DFT results

Q: What does r2SCAN+rVV10 give for a film of tetragonal Ti5Si4 (101) on cubic Li3Sb (110)?
A: The shortest distance across is 2.41 Å and the interface dipole is 1.04 eV.

Task: estimate the r2SCAN+rVV10 result for a film of orthorhombic MoP2 (010) on orthorhombic CaSc2O4 (101).
Answer: shortest distance across 2.05 Å and interface dipole 1.77 eV

Task: estimate the r2SCAN+rVV10 result for P4/mmm Sr2Nb5O9(001) on I-4 Hg2GeSe4(001).
Answer: shortest distance across 3.03 Å and interface dipole -2.47 eV

Task: estimate the r2SCAN+rVV10 result for P21/m ZrTe3(001) on Pnma SrGd2O4(001).
Answer: shortest distance across 2.10 Å and interface dipole 1.31 eV

Q: What does r2SCAN+rVV10 give for a film of hexagonal Mg (10-10) on orthorhombic TcP3 (100)?
A: The shortest distance across is 2.61 Å and the interface dipole is -1.24 eV.

Q: What does r2SCAN+rVV10 give for a film of orthorhombic SrH2 (001) on hexagonal BaTiSi3O9 (0001)?
A: The shortest distance across is 1.47 Å and the interface dipole is -1.05 eV.

Task: estimate the r2SCAN+rVV10 result for a film of hexagonal WN (10-10) on orthorhombic BaSi2O5 (100).
Answer: shortest distance across 3.07 Å and interface dipole 0.54 eV

Q: What does r2SCAN+rVV10 give for a film of hexagonal Ta3AlC2 (0001) on monoclinic Ni3Sn4 (100)?
A: The shortest distance across is 2.43 Å.

Task: estimate the r2SCAN+rVV10 result for a film of tetragonal TiAl (101) on rhombohedral AlF3 (10-11).
Answer: shortest distance across 1.94 Å and interface dipole -2.19 eV

Task: estimate the r2SCAN+rVV10 result for a film of tetragonal TiAlN2 (001) [rock salt (100)] on orthorhombic LiC (101).
Answer: shortest distance across 2.05 Å and interface dipole -0.47 eV

Q: What does r2SCAN+rVV10 give for a film of hexagonal VP (10-10) on hexagonal Zr2N2S (0001)?
A: The shortest distance across is 1.71 Å and the interface dipole is 0.50 eV.

Task: estimate the r2SCAN+rVV10 result for a film of cubic LaCd (100) on cubic Cu3TaS4 (100).
Answer: shortest distance across 2.58 Å

Q: What does r2SCAN+rVV10 give for a film of cubic CdO (100) on cubic Ca2Ta2O7 (100)?
A: The shortest distance across is 2.02 Å and the interface dipole is -1.04 eV.

Task: estimate the r2SCAN+rVV10 result for a film of tetragonal ZnSiAs2 (100) on tetragonal Si3Ge (110) [diamond structure (100)], lattice match 3.
Answer: shortest distance across 2.31 Å

Q: What does r2SCAN+rVV10 give for a film of cubic Cu3Au (110) on cubic Gd2O3 (110)?
A: The shortest distance across is 1.92 Å and the interface dipole is 2.22 eV.

Q: What does r2SCAN+rVV10 give for a film of tetragonal ZrSiSe (001) on cubic Y2Ti2O7 (100)?
A: The shortest distance across is 2.17 Å and the interface dipole is 0.50 eV.